[HSE06 on r2SCAN geometries] a-InGaZnO (In:Ga:Zn = 1:2:1), In atom (bonded to 5 O; 3.01 Å from the defect) at an O vacancy holding two H (charge 0; as two H on metals; the missing O was bonded to 1 Ga and 3 Zn; nearest metals Zn at 1.7 Å, Zn at 1.9 Å, Zn at 1.9 Å, Ga at 2.4 Å and In at 3.5 Å) (remark: such values missed their lab check, which had only other elements; a learned potential made the glass; includes a lasting rearrangement of the glass): quadrupole coupling constant C_Q of ¹¹⁵In = -305 MHz
[HSE06 on r2SCAN geometries] a-InGaZnO (In:Ga:Zn = 3:1:1), In atom (bonded to 5 O at 2.10 to 2.20 Å), pristine, quenched model 3 (remark: such values missed their lab check, which had only other elements; a learned potential made the glass): quadrupole coupling constant C_Q of ¹¹⁵In = 352 MHz
[HSE06 on r2SCAN geometries] low-density amorphous structure of InGaZnO4 at 4.75 grams per cubic centimetre, In atom (bonded to 5 O; 3.30 Å from the defect) at an O vacancy holding two H (charge 0; as two H on metals; the missing O was bonded to 2 In, 1 Ga and 1 Zn; nearest metals Zn at 2.0 Å, Ga at 2.4 Å, In at 2.5 Å, In at 2.5 Å and Ga at 3.3 Å) (remark: such values missed their lab check, which had only other elements; a learned potential made the glass): quadrupole coupling constant C_Q of ¹¹⁵In = 217 MHz
[LAK on r2SCAN geometries] amorphous In2O3, In atom (bonded to 5 O; to 7 O without the defect; 2.38 Å from the defect) at interstitial H (charge -1; as a hydroxyl; nearest metals In at 2.4 Å, In at 2.5 Å, In at 2.6 Å, In at 2.8 Å and In at 3.1 Å) (remark: such values missed their lab check, which had only other elements; a learned potential made the glass; the structure isn't a minimum in HSE06; metals trap two of the electrons, and in HSE06 such forms are almost never as stable as charge +1; includes a lasting rearrangement of the glass): quadrupole coupling constant C_Q of ¹¹⁵In = -190 MHz
[HSE06 on r2SCAN geometries] a-InGaZnO (In:Ga:Zn = 2:1:1), In atom (bonded to 5 O; 3.91 Å from the defect) at interstitial H (charge -1; as a hydroxyl; nearest metals Zn at 2.1 Å, Zn at 2.3 Å, Ga at 2.3 Å, In at 2.7 Å and In at 3.0 Å) (remark: such values missed their lab check, which had only other elements; a learned potential made the glass; it may ionize in a larger cell; metals trap two of the electrons, and in HSE06 such forms are almost never as stable as charge +1): quadrupole coupling constant C_Q of ¹¹⁵In = 229 MHz
[HSE06 on r2SCAN geometries] amorphous In-Ga-O with In:Ga = 3:1, In atom (neighbours O at 2.03, 2.11, 2.15 and 2.27 Å; H at 1.83 Å; nearest metal Ga at 3.04 Å; 1.83 Å from the defect) at interstitial H (charge -1; as H on metal; nearest metals In at 1.8 Å, In at 2.0 Å, Ga at 2.4 Å, In at 2.9 Å and In at 3.5 Å) (remark: such values missed their lab check, which had only other elements; a learned potential made the glass; usually not the lowest form at this charge; includes a lasting rearrangement of the glass; the sign means little, as η is near 1): quadrupole coupling constant C_Q of ¹¹⁵In = -303 MHz, quadrupolar asymmetry = 0.90
[r2SCAN meta-GGA] amorphous In-Ga-Zn oxide (In:Ga:Zn = 10:1:1), In atom (bonded to 5 O at 2.07 to 2.21 Å), defect-free, quenched sample 2 (remark: such values missed their lab check, which had only other elements; a learned potential made the glass): quadrupole coupling constant C_Q of ¹¹⁵In = 355 MHz, quadrupolar asymmetry = 0.54
[HSE06 on r2SCAN geometries] a-InGaZnO (In:Ga:Zn = 3:1:2), In atom (bonded to 6 O at 2.09 to 2.29 Å), pristine, quenched model 1 (remark: such values missed their lab check, which had only other elements; a learned potential made the glass): quadrupole coupling constant C_Q of ¹¹⁵In = -157 MHz